Crystal, Symmetry, Case, Method, Remark, Result
trigonal Ga3N7PSc5, "P3m1, No. 156", on the lattice of Ga3Al5N7P, r2SCAN, -, mean NN distance 1.934 Å; mean first-shell distance at the Sc site 1.966 Å
monoclinic Ge2S2SeTe, "Cm, No. 8", on the lattice of Sn2S2SeTe, r2SCAN+rVV10, -, mean NN distance 2.525 Å; average distance from the Ge site to its 6 nearest neighbors 2.955 Å
orthorhombic beryllium silicon nitride, -, "-2.4% uniaxial strain along [010], other dimensions held", PBEsol, -, mean NN distance 1.732 Å; smallest first-neighbour distance of nitrogen 1.730 Å; distance from N to its farthest first-shell neighbor 1.765 Å
tetragonal ordered HgSe0.2Te0.8, "I-4m2, No. 119", +3.6% shear strain between [001] and [110], r2SCAN, -, mean NN distance 2.796 Å; smallest first-neighbour distance of selenium 2.711 Å; distance from Se to its farthest first-shell neighbor 2.737 Å
cubic Ba2IrO6, "Fm-3m, No. 225", "+4.5% biaxial strain in the (110) plane, other dimensions held", r2SCAN, -, mean NN distance 2.099 Å
NaCaAs, F-43m, on the lattice of NaCaP, HSE06, -, mean NN distance 2.930 Å; average distance from the As site to its 8 nearest neighbors 2.930 Å
Y2Pt3PdSn2, P3m1, on the lattice of Y2Pt3PdGa2, r2SCAN, -, mean NN distance 2.704 Å; average distance from the Sn site to its 6 nearest neighbors 2.645 Å
L10 FePt, P4/mmm, +4.5% shear strain between [110] and [001], r2SCAN, -, mean NN distance 2.624 Å; smallest first-neighbour distance of iron 2.624 Å; distance from Fe to its farthest first-shell neighbor 2.745 Å
ScCo3B2, P6/mmm, +2.25% shear strain between [11-20] and [0001], r2SCAN, -, mean NN distance 2.147 Å; smallest first-neighbour distance of cobalt 2.009 Å; distance from Co to its farthest first-shell neighbor 2.049 Å
Sn2As2Te5, P-3m1, "-1.5% biaxial strain in the (0001) plane, other dimensions held", r2SCAN+rVV10, -, mean NN distance 2.958 Å; smallest first-neighbour distance of arsenic 2.831 Å; distance from As to its farthest first-shell neighbor 3.017 Å
CrCu3, Pm-3m, on the lattice of CrIr3, r2SCAN, -, mean NN distance 2.696 Å; average distance from the Cu site to its 12 nearest neighbors 2.696 Å
BaSbO3, C2/m, on the lattice of BaBiO3, HSE06, -, mean NN distance 2.245 Å; average distance from the Sb site to its 6 nearest neighbors 2.180 Å
triclinic C16H16N2Se4, "P-1, No. 2", on the lattice of C16H16N2S4, r2SCAN+D3(BJ), -, mean NN distance 1.214 Å; mean first-shell distance at the Se site 1.868 Å
rhombohedral Cr2HfN5Ti2, "R3m, No. 160", on the lattice of HfTi2Mo2N5, r2SCAN, doubtful, mean NN distance 2.142 Å; average distance from the Cr site to its 6 nearest neighbors 2.131 Å
Sr2SnO4, P21/c, "+1.6% uniaxial strain along [010], other dimensions held", r2SCAN, -, mean NN distance 2.115 Å; smallest first-neighbour distance of oxygen 1.945 Å; distance from O to its farthest first-shell neighbor 1.987 Å
cubic zinc telluride, -, +2.4% shear strain between [110] and [001], HSE06, -, mean NN distance 2.651 Å; smallest first-neighbour distance of tellurium 2.651 Å; distance from Te to its farthest first-shell neighbor 2.672 Å
Zr4Fe2Pt2SbAs3, C2, "-4.5% biaxial strain in the (100) plane, other dimensions held", r2SCAN, -, mean NN distance 2.488 Å; smallest first-neighbour distance of arsenic 2.474 Å; distance from As to its farthest first-shell neighbor 3.124 Å
trigonal Ge4PdV7, "P-3m1, No. 164", on the lattice of PdNi7Ge4, PBEsol, -, mean NN distance 2.413 Å; mean first-shell distance at the V site 2.592 Å
monoclinic AgCs4Li3Te8Ti2, "C2, No. 5", "+2% biaxial strain in the (001) plane, other dimensions held", r2SCAN, -, mean NN distance 2.962 Å; smallest first-neighbour distance of tellurium 2.624 Å; distance from Te to its farthest first-shell neighbor 2.844 Å
Lu2Zn3Si, Fmmm, on the lattice of Sc2Zn3Si, r2SCAN, -, mean NN distance 2.590 Å; average distance from the Lu site to its 14 nearest neighbors 2.977 Å
orthorhombic Au3SiY2, "Pmm2, No. 25", "+1.5% biaxial strain in the (100) plane, other dimensions held", r2SCAN, -, mean NN distance 2.753 Å; smallest first-neighbour distance of gold 2.512 Å; distance from Au to its farthest first-shell neighbor 3.587 Å
trigonal silicon diselenide, "P-3m1, No. 164", on the lattice of SiS2, r2SCAN+D3(BJ), -, mean NN distance 2.380 Å; average distance from the Se site to its 3 nearest neighbors 2.380 Å
trigonal Hf3N4Y2, "P-3m1, No. 164", on the lattice of Sc2Hf3N4, r2SCAN, -, mean NN distance 2.223 Å; average distance from the Y site to its 6 nearest neighbors 2.345 Å
Cu4SnPbS4Se2, Cm, on the lattice of Cu4PbGeS4Se2, r2SCAN, -, mean NN distance 2.316 Å; average distance from the Sn site to its 4 nearest neighbors 2.502 Å